Formula & Space group & experimental value & Functional & Result \\
\hline
1T-CrS$_2$ & - & - & r2SCAN+rVV10 & density 3.73 g/cm³; energy above competing phases 120 meV/atom; cohesive energy 4.06 eV/atom; states at Fermi level 0.52 per eV per atom \\
fergusonite NbO$_4$Y & - & density 5.57 g/cm³ (β-fergusonite, calculated from cell) & r²SCAN & density 5.53 g/cm³; energy above competing phases -113 meV/atom; cohesive energy 7.12 eV/atom \\
orthorhombic Ga2Se3 & Imm2 & Ga2Se3 (phase not stated): cohesive energy 3.37 eV per atom (heats of formation) & r2SCAN+rVV10 & density 5.06 g/cm³; cohesive energy 3.52 eV/atom \\
monoclinic AlO$_4$Ta & C2/m & AlO4Ta (alumotantite, Pbcn): density 7.47 g/cm³ & r²SCAN & density 6.41 g/cm³; energy above competing phases 7 meV/atom; cohesive energy 7.02 eV/atom \\
half-Heusler PtSnTi & - & - & r2SCAN+rVV10 & density 10.23 g/cm³; cohesive energy 5.77 eV/atom \\
monoclinic AsCa$_4$I$_5$ & C2/m & - & r²SCAN & density 3.92 g/cm³; energy above competing phases 8 meV/atom; cohesive energy 3.54 eV/atom \\
monoclinic Hg$_2$O$_4$V & P2$_1$/c & - & r2SCAN+U & density 7.83 g/cm³; energy above competing phases -18 meV/atom \\
In4SnO7 & Pmn21 & - & r²SCAN & density 6.03 g/cm³; energy above competing phases 191 meV/atom; cohesive energy 4.31 eV/atom \\
orthorhombic NdNiRu & Imma & - & r²SCAN & density 9.76 g/cm³; energy above competing phases -7 meV/atom; states at Fermi level 0.75 per eV per atom \\
orthorhombic N$_3$TaZr & Pnma & - & r²SCAN & density 9.72 g/cm³; cohesive energy 7.07 eV/atom \\
orthorhombic C$_3$Ca$_3$Cl$_2$ & Cmcm & - & r²SCAN & density 2.55 g/cm³; energy above competing phases -48 meV/atom; cohesive energy 5.21 eV/atom \\
PbHg2O4 & C2/m & - & r²SCAN & density 10.18 g/cm³; energy above competing phases 27 meV/atom; cohesive energy 2.78 eV/atom \\